{"compound": "Ca2In3Pd2", "space_group": "C2/m, no. 12", "system": "(001) slab, t_film = 13.6 Å", "method": "hybrid DFT (HSE06)", "remark": "doubtful: it includes the strain energy of another functional's geometry", "surface energy [J/m2]": 1.09}
{"compound": "SrMg2Ag2Sn2", "space_group": "R-3m", "system": "(10-10) surface, 4.1 Å film", "method": "hybrid DFT (HSE06)", "remark": "doubtful: it includes the strain energy of another functional's geometry", "surface energy [J/m2]": 0.80}
{"compound": "CrW3", "space_group": "Fm-3m, no. 225", "system": "(110) slab, t_film = 8.7 Å", "method": "DFT (r2SCAN)", "surface energy [J/m2]": 3.47}
{"compound": "CMn2Zn", "space_group": "R3m, no. 160", "system": "(11-20) slab, t_film = 5.6 Å", "method": "hybrid DFT (HSE06)", "remark": "doubtful: it includes the strain energy of another functional's geometry", "surface energy [J/m2]": 1.78}
{"compound": "Al5CoNi4", "space_group": "C2/m, no. 12", "system": "(110) slab, t_film = 7.6 Å", "method": "DFT (r2SCAN)", "surface energy [J/m2]": 2.09}
{"compound": "BiSc3Te2", "space_group": "Immm, no. 71", "system": "(001) slab, t_film = 18.6 Å", "method": "DFT (LDA)", "remark": "doubtful: it includes the strain energy of another functional's geometry", "surface energy [J/m2]": 0.87}
{"compound": "Fe3Pt", "space_group": "I4/mmm, no. 139", "system": "(100) slab, t_film = 9.1 Å", "method": "DFT-PBEsol", "surface energy [J/m2]": 2.55}
{"compound": "NiAu6Cu5", "space_group": "Immm", "system": "(001) surface, 11.9 Å film", "method": "PET-OMat-S (machine-learned potential)", "surface energy [J/m2]": 1.11}
{"compound": "Nb", "space_group": "Fd-3m, no. 227", "system": "(111) slab, t_film = 11.0 Å", "method": "DFT-PBEsol", "surface energy [J/m2]": 2.61, "experiment": "Nb (Im-3m): mean surface energy 2.1 J/m² (high temperature, near melting point)"}
{"compound": "Al3Mn", "space_group": "P42/mnm, no. 136", "system": "(100) slab, t_film = 12.4 Å", "method": "hybrid DFT (HSE06)", "remark": "doubtful: it includes the strain energy of another functional's geometry", "surface energy [J/m2]": 1.12}
{"compound": "Cd3Se3TeZn", "space_group": "Cm, no. 8", "system": "(010) slab, t_film = 4.3 Å", "method": "r2SCAN+rVV10", "remark": "doubtful: it includes the strain energy of another functional's geometry", "surface energy [J/m2]": 0.35}
{"compound": "CaF6Mn", "space_group": "C2/m, no. 12", "system": "(010) slab, t_film = 14.3 Å", "method": "hybrid DFT (HSE06)", "surface energy [J/m2]": 0.58}
{"compound": "CoFeNi", "space_group": "P4/mmm, no. 123", "system": "(110) slab, t_film = 3.5 Å", "method": "DFT-PBEsol", "surface energy [J/m2]": 2.70}
{"compound": "Ag8Au2In", "space_group": "C2/m, no. 12", "system": "(110) slab, t_film = 7.9 Å", "method": "TM", "remark": "doubtful: it includes the strain energy of another functional's geometry", "surface energy [J/m2]": 1.36}
{"compound": "Cl6HgMnRb2", "space_group": "Fm-3m, no. 225", "system": "(100) slab, t_film = 14.4 Å", "method": "HISS", "remark": "not the ground state; doubtful: it includes the strain energy of another functional's geometry", "surface energy [J/m2]": 0.21}
{"compound": "Au2Cu3Pt2", "space_group": "P-1, no. 2", "system": "(100) slab, t_film = 8.1 Å", "method": "vdW-DF3-opt1", "remark": "doubtful: it includes the strain energy of another functional's geometry", "surface energy [J/m2]": 1.79}
{"compound": "InMg5", "space_group": "Amm2, no. 38", "system": "(100) slab, t_film = 9.7 Å", "method": "r2SCAN+SOC", "remark": "doubtful: it includes the strain energy of another functional's geometry", "surface energy [J/m2]": 0.75}
{"compound": "NSbTi2", "space_group": "P63/mmc, no. 194", "system": "(11-20) slab, t_film = 8.0 Å", "method": "r2SCAN+SOC", "remark": "doubtful: it includes the strain energy of another functional's geometry", "surface energy [J/m2]": 1.36}
{"compound": "AgCs3F4", "space_group": "Immm, no. 71", "system": "(100) slab, t_film = 4.0 Å", "method": "DFT-PBEsol", "surface energy [J/m2]": 0.15}
{"compound": "Au2Ge2ScY", "space_group": "P3m1, no. 156", "system": "(11-20) slab, t_film = 8.7 Å", "method": "rMS-RPBEl", "remark": "doubtful: it includes the strain energy of another functional's geometry", "surface energy [J/m2]": 1.28}
{"compound": "YPt2Ge", "space_group": "Pnma", "system": "(110) surface, 7.6 Å film", "method": "BLYP", "remark": "doubtful: it includes the strain energy of another functional's geometry", "surface energy [J/m2]": 0.74}
{"compound": "MgHfZrAg", "space_group": "P4mm", "system": "(110) surface, 11.1 Å film", "method": "DFT (LDA)", "remark": "doubtful: it includes the strain energy of another functional's geometry", "surface energy [J/m2]": 1.73}
{"compound": "CaAg2Ga2", "space_group": "P4/nmm", "system": "(100) surface, 8.6 Å film", "method": "GAM", "remark": "doubtful: it includes the strain energy of another functional's geometry", "surface energy [J/m2]": 0.56}
{"compound": "Br3K", "space_group": "R-3m, no. 166", "system": "(10-10) slab, t_film = 10.7 Å", "method": "DFT-PBEsol", "surface energy [J/m2]": 0.12}